* AlAs (F-43m) with Ge on 6.25% of the As sites (1.4×10²¹ cm⁻³), periodic array of neutral dopants, at the undoped r2SCAN lattice, site symmetry -43m: r2SCAN (remark: not checked against measurements) mean nearest-neighbour distance of germanium 2.445 Å, displacement of the Ge atom from its ideal lattice site 0.00 Å, average first-nearest-neighbor (1NN) distance at the host site prior to substitution 2.459 Å